Computed values

[r2SCAN] Hf2Ti3S2 [C2/c]: magnetic moment = 0.0 μB/atom
[r2SCAN+U] KBaMnO4 [Pnma]: density = 4.23 g/cm³, energy above competing phases = -23 meV/atom
[r2SCAN+U] CdNi4O8 [R-3m]: volume = 12 Å³/atom
[r2SCAN] Ni6Be3Si2 [R-3m]: density = 6.81 g/cm³, energy above competing phases = 28 meV/atom, cohesive energy = 4.90 eV/atom, states at Fermi level = 0.54 per eV per atom
[r2SCAN+rVV10] Cs2LiScCl6 [Fm-3m]: density = 3.35 g/cm³, energy above competing phases = -21 meV/atom, cohesive energy = 3.99 eV/atom
[r2SCAN] CaIr3Ge2 [P6/mmm]: density = 12.24 g/cm³, energy above competing phases = 59 meV/atom, cohesive energy = 5.76 eV/atom, states at Fermi level = 0.40 per eV per atom
[r2SCAN] Li2ZnGe [P63/mmc]: magnetic moment = 0.0 μB/atom
[r2SCAN+rVV10] InI2 [P-3m1]: magnetic moment = 0.0 μB/atom
[r2SCAN] LiTlF2 [P4/nmm]: formation energy = -2.5 eV/atom
[PBE force theorem, Monte Carlo] Co6Rh [R-3], transition: Curie: Curie temperature by the force theorem = 1233 K
[r2SCAN+rVV10] Cs3Au3As2 [R-3m] (remark: without LO-TO splitting): highest zone-center phonon = 219 cm-1
[PBE] (H3O)YF4 [Cc]: formation energy = -2.5 eV/atom
[r2SCAN] Mg3WN4 [P2/c]: volume = 10 Å³/atom
[HSE06] NaTl2AlF6 [Fm-3m]: computed band gap = 5.6 eV
[r2SCAN+U] Ni2AuF6 [C2/m]: volume = 13 Å³/atom
[HSE06] Sr2BC2N2(CN) [Cm]: computed band gap = 1.2 eV